[PBEsol+DMFT] orthorhombic Ba2CuF6 (Cmce): calculated band gap = 5.92 eV